Zr₂NbV₂Re in C2/m was studied in DFT-PBE, where its min. optical phonon freq. at Γ (imag. as negative) equals 131.2 cm-1.
Within revPBE+D3, RbLuSe₂ in R-3m (shear strain of +2.25% between the [11-20] and [1-100] directions) is found to have a min. optical phonon freq. at Γ (imag. as negative) of 59.84 cm-1.
Within PET-MAD-S 1.6 (machine-learned potential), SbGa₅As₆ in P31m is found to have a min. optical phonon freq. at Γ (imag. as negative) of 46.60 cm-1.
K3Cl2Br in P-3m1 (+2% biaxial strain in the (0001) plane, other dimensions held) was studied in CHGNet 0.3.0 (machine-learned potential), where its min. optical phonon freq. at Γ (imag. as negative) equals 44.99 cm-1.
half-Heusler MgCuSb (under biaxial strain of +1.5% in the (001) plane, other dimensions fixed) was studied in AM05, where its min. optical phonon freq. at Γ (imag. as negative) equals 159.0 cm-1.
Within MACE-MPA-0 (machine-learned potential), AlInGa₄As₆ in Cm (under biaxial strain of +1.2% in the (001) plane) is found to have a min. optical phonon freq. at Γ (imag. as negative) of 52.98 cm-1.
Ba₃LaAs₂ in Immm was studied in MACE-MPA-0 (machine-learned potential), where its min. optical phonon freq. at Γ (imag. as negative) equals 38.25 cm-1.
Ag₂InGaO₄ in C2/m was studied in MACE-MPA-0 (machine-learned potential), where its min. optical phonon freq. at Γ (imag. as negative) equals 69.47 cm-1.
TiSiC₂ in R3m was studied in PET-OMAD-S (machine-learned potential), where its min. optical phonon freq. at Γ (imag. as negative) equals 71.50 cm-1.
GaAlAsSb in R3m (under biaxial strain of +2% in the (0001) plane) was studied in DFT-PBE, where its min. optical phonon freq. at Γ (imag. as negative) equals 56.47 cm-1.
Within DFT-PBEsol, In4As3P in P-43m (remark: doubtful) is found to have a min. optical phonon freq. at Γ (imag. as negative) of 48.18 cm-1.
In2AlP2Sb in Imm2 was studied in DFT-PBEsol, where its min. optical phonon freq. at Γ (imag. as negative) equals 50.17 cm-1.